r2SCAN meta-GGA run on CuZr2GeSi3 (Cmcm), O_i (remark: in a cell of 28 atoms) finished: O binding energy (one added atom) = 2.18 eV, V(host + one O atom) − V(host) = 10.5 Å^3